Simulation summary

Within PBEsol ΔSCF on HSE06+D3(BJ) geometries, an O atom (bonded to 1 H at 0.96 Å and 2 Hf at 2.10 to 2.16 Å; bonded to the added H; 1.1 Å into the amorphous HfO2 from the interface) at Cl on S's site with added H (charge 0; spin moment 2 μB; 0.5 Å into the monolayer MoS2 from the interface) in a stack of amorphous HfO2 on monolayer MoS2 (remark: atoms' shifts narrowly missed their lab check; one small model of the interface) is found to have an initial-state term of the O 1s XPS chemical shift, measured from the mean peak position within the amorphous HfO2 layer of the model without the defect of 1.00 eV and a core-hole relaxation contribution to the O 1s chemical shift vs. the defect-free a-HfO2 interior average of 0.47 eV.
Within r2SCAN ΔSCF on r2SCAN+rVV10 geometries, a surface O atom (bonded to H and Si, and to Fe of the adsorbate; donating an H bond to O; 0.3 Å below the adsorbate-free surface's top heavy atom) beside the adsorbed product of the step Fe(CO)5 → Fe(CO)4* + CO on α-cristobalite SiO2(101) with 4.9 single silanols per nm² (coverage 0.61 per nm²) (remark: its lab check passed, but had no case like this; the product may have lower forms) is found to have an O 1s XPS shift due to initial-state effects, measured from the substrate's own peak of 1.03 eV.